reaction Al(CH3)2* → Al(CH3)* + CH3* on Al/Ni-terminated NiAl(110) precovered with 6.4 CH per nm², lateral cell area: 0.94 nm² by harmonic transition-state theory on RPBE//rev-vdW-DF2 (remark: the layer rearranges into a lower form than its reference; the layer has a lower arrangement that the search missed) => lg(k_rev/s⁻¹) at 300 °C, site-normalised, unit coverages 11.7